monoclinic O7SrTi3 (P21/m) | HSE06 | median energy of the optical transitions: 8.316 eV